{"formula": "tetragonal HfSiO", "sg": "P4/nmm, No. 129", "xc": "GGA-PBE", "theoretical energy gap [eV]": 0.0}
{"formula": "tetragonal Zn₃Rh₃Hf₂", "sg": "P4mm, No. 99", "case": "+1.5% biaxial strain in the (001) plane", "xc": "GGA-PBE", "theoretical energy gap [eV]": 0.0}
{"formula": "fluorite-type SnO₂", "sg": "Fm-3m, No. 225", "xc": "r2SCAN meta-GGA", "remark": "doubtful: it includes the strain energy of another functional's geometry", "ΔE relative to P6222 [meV/atom]": -204.9}
{"formula": "Al4TeSe2S", "sg": "P3m1", "xc": "r2SCAN+D3(BJ)", "atomic volume [Å³ per atom]": 26}